First-principles data

Task: estimate the LDA result for monoclinic Li<sub>3</sub>Al<sub>2</sub>GaS<sub>6</sub> in Cm, #8.
Answer: alloy formation enthalpy from the R3m parent compounds LiAlS<sub>2</sub> and LiGaS<sub>2</sub> 0.564 meV atom⁻¹